Crystal; Case; Theory; Remark; Core-level Ti 2p3/2 binding energy (from the Fermi level, calibrated to one measured line) [eV]
clean C54-TiSi₂(001); "surface Ti atom (bonded to 8 Si, and to Cl and Sn of the adsorbate; level with the adsorbate-free surface's top heavy atom; one of 2 alike) beside reacted SnCl4 (split into Cl2Sn (on Si and Ti) and 2 × Cl (on Ti)), coverage 0.64 per nm²"; r2SCAN ΔSCF on r2SCAN+rVV10 geometries; "its lab check passed, but had no case like this; the thin slab distorts; the surface is metastable, as it has a lower form; its calibration, in a metal, may not carry over; other products may be lower"; 454.16